compound, system, theory, remark, quadrupole coupling C_Q of ¹⁷O [MHz]
amorphous InGaZnO4, "O atom (bonded to 1 In, 1 Ga and 2 Zn; 3.02 Å from the defect) at an O vacancy (charge 0; the missing O was bonded to 1 In and 3 Zn; nearest metals In at 1.6 Å, Zn at 1.8 Å, Zn at 2.2 Å, Zn at 2.6 Å and In at 3.2 Å)", LAK on r2SCAN geometries, "such values missed their lab check; a learned potential made the glass; the sign means little, as η is near 1", 2.43